Calculated properties

When orthorhombic NaPF₄ (Cmcm) is calculated with DFT (PBEsol), the formation energy per atom is -2.4 eV/atom.
When hexagonal Cr₂SbTe (P6̄m2) is calculated with DFT-LDA (remark: doubtful: it includes the strain energy of another functional's geometry), the formation energy per atom is 0.2 eV/atom.
When In6N5P (Cm) is calculated with PBEsol+D3, the formation energy per atom is -0.1 eV/atom.
We ran r2SCAN meta-GGA on tetragonal Pb₂CaCl₆ (I4/mmm) (remark: doubtful: it includes the strain energy of another functional's geometry) and found that its formation energy per atom is -1.7 eV/atom.
When hexagonal TaReSe₄ (P6̄m2) is calculated with PET-OMat-S (machine-learned potential) (remark: doubtful: it includes the strain energy of another functional's geometry), the formation energy per atom is -0.5 eV/atom.
When trigonal Mg₆Se₅Te (P3m1) is calculated with revPBE (remark: doubtful: it includes the strain energy of another functional's geometry), the formation energy per atom is -1.2 eV/atom.
We ran optB88-vdW on Ga2SeS (P-6m2) (P-6m2 order with 0% unlike pairs) (remark: doubtful: it includes the strain energy of another functional's geometry) and found that its formation energy per atom is -0.7 eV/atom.
We ran DFT (PBEsol) on Cu3Au-type MnNi₃ and found that its formation energy per atom is -0.1 eV/atom.
We ran SevenNet-l3i5 (machine-learned potential) on LiAu3O2 (R-3m) and found that its formation energy per atom is -0.5 eV/atom.
When rhombohedral CaMgPt₃O₈ (R3m) is calculated with MACE-MPA-0 (machine-learned potential), the formation energy per atom is -1.4 eV/atom.
When Ba2CaTi3O9 (Amm2) is calculated with MACE-MPA-0+D3(BJ) (machine-learned potential), the formation energy per atom is -3.3 eV/atom.
We ran r2SCAN meta-GGA on orthorhombic Ga₃Al₃N₄As₂ (Pmm2) and found that its formation energy per atom is -0.6 eV/atom.
We ran DFT (PBE) on CuAlOSe (R3m) and found that its formation energy per atom is -0.9 eV/atom.
We ran DFT (PBE) on Sc2Ir5CoB2 (P4/mbm) and found that its formation energy per atom is -0.7 eV/atom.
We ran SevenNet-l3i5+D3(BJ) (machine-learned potential) on baddeleyite-type NbNO (P2₁/c) and found that its formation energy per atom is -1.7 eV/atom.
When PbCaSb4O12 (P-31m) is calculated with MACE-MPA-0 (machine-learned potential), the formation energy per atom is -1.9 eV/atom.
When rhombohedral Mg₃NiRhO₆ (R3̄c) is calculated with PBE+U, the formation energy per atom is -2.0 eV/atom.
When orthorhombic ZrSi₂CGe₂ (Imm2) is calculated with r2SCAN meta-GGA, the formation energy per atom is 0.0 eV/atom.
We ran PBE+D3(BJ) on monoclinic AgP₂NbSe₆ (C2) and found that its formation energy per atom is -0.2 eV/atom.
When orthorhombic PZT 50/50 (Amm2) is calculated with PW91, the formation energy per atom is -2.5 eV/atom.
We ran DFT (PBEsol) on In6NBr3 (Fm-3m) and found that its formation energy per atom is 0.1 eV/atom.
We ran PBE+U on monoclinic Gd₂SeCl₄ (C2/c) and found that its formation energy per atom is -2.6 eV/atom.
We ran r2SCAN meta-GGA on orthorhombic Y₂Mg₃Ag₅ (Amm2) and found that its formation energy per atom is -0.1 eV/atom.
We ran DFT (PBEsol) on Ti₂CS MAX phase and found that its formation energy per atom is -1.4 eV/atom.